Simulation summary

r2SCAN ΔSCF on r2SCAN+rVV10 geometries run on gaseous antimony tribromide (SbBr3), Sb atom (bonded to 3 Br), isolated-molecule calculation (remark: its lab check passed, but lacked some of these elements; its calibration, in a metal, may not carry over) finished: core-level Sb 3d5/2 binding energy (from the vacuum level, calibrated to one measured line) = 537.24 eV
PBEsol ΔSCF on r2SCAN+rVV10 geometries run on gaseous antimony trihydride (SbH3), Sb atom (bonded to 3 H), isolated-molecule calculation (remark: its lab check passed, but lacked some of these elements; its calibration, in a metal, may not carry over) finished: core-level Sb 3d5/2 binding energy (from the vacuum level, calibrated to one measured line) = 535.55 eV